First-principles data

## Ba$_6$AgZn$_2$ in No. 71
r²SCAN results
energy of formation: -0.11 eV per atom

## La$_3$MgCu$_2$ in No. 123
r²SCAN results
plasma frequency: 3.93 eV
rms Fermi velocity: 4.23 ×10⁵ m/s
resistivity times mean free path: 14.9 ×10⁻¹⁶ Ω m²
lowest plasma frequency: 3.18 eV
highest plasma frequency: 4.25 eV
resistivity times mean free path along best axis: 12.5 ×10⁻¹⁶ Ω m²

## Ti$_6$CrGa$_2$ in No. 189
r²SCAN results
states at the Fermi level: 0.62 per eV per atom

## ScMoN$_2$ in No. 166
r²SCAN results
mean Bader charge (Sc): 1.83 e
mean Bader charge (Mo): 1.62 e
mean Bader charge (N): -1.73 e

## KN$_2$SO$_2$F$_5$ in No. 11
r²SCAN+rVV10 results
electrons per atom (filled shells, K 3p): 6.0
band centre from the valence band top (filled shells, K 3p): -11.16 eV
electrons per atom (filled shells, N 2p): 2.7
band centre from the valence band top (filled shells, N 2p): -4.20 eV
electrons per atom (filled shells, S 3p): 1.3
band centre from the valence band top (filled shells, S 3p): -9.77 eV

## Pt$_2$PoSe$_3$ in No. 12
r²SCAN+rVV10 results
states at the Fermi level per eV per atom of its element (Pt 5d): 0.051
states at the Fermi level per eV per atom of its element (Po 6p): 0.15
states at the Fermi level per eV per atom of its element (Se 4p): 0.11

## Cu$_4$P$_3$Se$_4$ in No. 2
r²SCAN results
mean Bader basin volume (Cu): 14.5 Å³
mean Bader basin volume (P): 17.0 Å³
mean Bader basin volume (Se): 27.9 Å³

## Au$_5$Zn$_4$Bi in No. 123
r²SCAN results
plasma frequency: 6.65 eV
rms Fermi velocity: 10.7 ×10⁵ m/s
resistivity times mean free path: 12.5 ×10⁻¹⁶ Ω m²
lowest plasma frequency: 5.67 eV
highest plasma frequency: 7.09 eV
resistivity times mean free path along best axis: 11.2 ×10⁻¹⁶ Ω m²

## Gd$_2$Zr$_2$O$_7$ in No. 12
r²SCAN results
mean Bader basin volume (Gd): 15.8 Å³
mean Bader basin volume (Zr): 11.9 Å³
mean Bader basin volume (O): 18.5 Å³

## Co$_2$PuBr$_8$ in No. 12
r²SCAN+U+rVV10 results
largest spin moment within a sphere: 4.09 μB

## V4CoIr4 in I4/mmm, 193Ir Mössbauer spectrum
r²SCAN results
isomer shift against Ir metal (Ir): 1.36 mm/s

## LaW$_4$O$_{12}$ in No. 229
r²SCAN+U results
volume: 13.5 Å³ per atom